formula	symmetry	case	theory	phonon thermal conductivity in the c direction at 300 K from the BTE with r2SCAN+U force constants [W/(m K)]
Mg₃WO₆	R3̄	temperature: 300, grain: 20	r²SCAN+U	3.40